We ran PBEsol (partly with r2SCAN force constants) + T-matrix and Boltzmann transport on an interstitial As atom in β-trisilicon tetranitride (charge +2, 1 unpaired electron, no free-carrier scattering, 1e20 defects/cm³, averaged over directions) (remark: the same calculation in r2SCAN missed its lab check on dopants that give free carriers; the defect's scattering is probably a little low; leaves out scattering by the defect's spin or reorientation; this method makes the pure crystal's conductivity far too high; rough, as an atom is too loosely held to be harmonic) and found that its lattice thermal conductivity at 300 K (with only the defect's force-constant change, as if it had no mass) is 107 W/(m K).
We ran hybrid DFT (HSE06) on S on the O site in quartz (silicon(IV) oxide) (P3₂21) (remark: a charge may not be stable; the carriers may be the host's own; the host's gap may be too narrow) and found that its transition level above valence band (0/-2) is 7.66 eV and its transition level below conduction band (0/-2) is 0.16 eV.
We ran DFT (r2SCAN) on an O atom (bonded to 4 In; 3.42 Å from the defect) at an O vacancy holding one H (charge +1; as H on metal; the missing O was bonded to 2 In, 1 Ga and 1 Zn; nearest metals Zn at 1.9 Å, In at 2.2 Å, Ga at 2.4 Å, In at 2.6 Å and Zn at 3.1 Å) in amorphous In-Ga-Zn-O (In:Ga:Zn = 2:1:2) (remark: such values missed their lab check; a learned potential made the glass) and found that its quadrupole coupling C_Q of ¹⁷O is -0.54 MHz and its field-gradient asymmetry η is 0.13.
We ran ωB97M-V//r2SCAN+rVV10 on the reaction H* + H* → H2(g) (recombinative desorption) with one atom from each of two neighbouring top atoms that aren't dimerised (SiH-H and SiH-H) on Si(001)-(2×1):H (2.36 nm² cell) (remark: not checked against measurements) and found that its reaction energy (to the separated products) is 0.33 eV, its reaction energy (to the adsorbed products, before desorption) is 0.28 eV and its desorption energy of the gaseous product is 0.05 eV.